We ran MN15-L on Zn3Se2Te (Imm2) and found that its calculated electronic band gap is 1.77 eV.